Simulation summary

## HfSiO$_4$ (No. 186)
MACE-MPA-0+D3(BJ) (machine-learned potential) results
ΔE$_f$: -3.1 eV per atom
measured: HfSiO4 (hafnon (zircon structure), I41/amd): formation enthalpy -2050.6 kJ/mol (298 K, drop solution calorimetry)

## B$_6$P (No. 166), neutral B monovacancy (V$_{B}$) (next to 6 B), supercell size: 28 atoms
r2SCAN results
average outward movement of the atoms coordinating the defect site: 0.040 Å
maximum host-atom displacement: 0.258 Å